tetragonal C4 Co4 Lu1 Y3 in #121 | PBEsol | density of states within about 0.4 eV of the Fermi level: 0.671 states/eV per atom | spin polarisation near the Fermi level: -21.06 % | shear modulus (Hill average): 64.25 GPa | Young's modulus (Hill average): 169.0 GPa | highest zone-centre vibration of the computed cell: 877.0 cm⁻¹ | largest spin moment on one atom: 0.324 μB